Calculated properties

When aluminum substituting for platinum in tetragonal FePtNi6 (space group #123) (sublattice concentration 1/4) is calculated with DFT (PBEsol), the electronic density of states near the Fermi level (within about 0.4 eV) is 1.131 states/eV per atom, the spin polarization ratio near the Fermi energy is -45.85 %, the total magnetic moment per cell is 25.19 Bohr magnetons and the max. atomic spin moment ms is 2.835 Bohr magnetons.

We ran DFT (PBE) on a cobalt substitutional in α-Fe (sublattice concentration 1/32) and found that its electronic density of states near the Fermi level (within about 0.4 eV) is 0.899 states/eV per atom, its spin polarization ratio near the Fermi energy is 29.54 %, its total magnetic moment per cell is 70.15 Bohr magnetons and its max. atomic spin moment ms is 2.317 Bohr magnetons.

When a neutral niobium vacancy in orthorhombic ZrNb2TaSi8 (space group #21) (36 atoms/cell) is calculated with DFT (PBE), the electronic density of states near the Fermi level (within about 0.4 eV) is 0.303 states/eV per atom.

We ran rSCAN on monoclinic PdNi3Ge2Si2 (space group #6) and found that its electronic density of states near the Fermi level (within about 0.4 eV) is 0.296 states/eV per atom.

We ran DFT (PBEsol) on Zr substituting for Th in ThAu (space group Cmcm) (1 in 12) and found that its electronic density of states near the Fermi level (within about 0.4 eV) is 0.985 states/eV per atom.

When gold substituting for silver (site 3 of 5) in monoclinic Ag5CuSn2 (space group #6) (x_Au = 10%) is calculated with DFT (PBE), the electronic density of states near the Fermi level (within about 0.4 eV) is 0.247 states/eV per atom.

We ran LDA (VWN) on orthorhombic CoAgSi2 (space group #26) and found that its electronic density of states near the Fermi level (within about 0.4 eV) is 0.382 states/eV per atom.

We ran MS2 on a neutral Hf vacancy (site 2 of 2) in Hf4TiN5 (space group R-3m) (30-atom cell) and found that its electronic density of states near the Fermi level (within about 0.4 eV) is 0.244 states/eV per atom.